B on Ga's site next to O on As's site in zinc-blende GaAs in F-43m (charge +1) was studied in r2SCAN (remark: such values missed their lab check; one k-point can split like atoms by about 0.3 eV), where its initial-state E_B(defective) − E_B(pristine) for As 3d, averaged over 2 atoms 2.9 Å from the defect center equals 0.27 eV, its As 3d E_B(defective) − E_B(pristine) in the initial-state picture for an atom 3.4 Å from the defect centre equals -0.34 eV, its initial-state E_B(defective) − E_B(pristine) for As 3d, averaged over 2 atoms 3.7 Å from the defect center equals 0.18 eV, its initial-state E_B(defective) − E_B(pristine) for As 3d, averaged over 2 atoms 4.2 Å from the defect center equals 0.39 eV, its As 3d E_B(defective) − E_B(pristine) in the initial-state picture for an atom 4.4 Å from the defect centre equals 0.34 eV and its As 3d E_B(defective) − E_B(pristine) in the initial-state picture for an atom 4.6 Å from the defect centre equals 0.35 eV.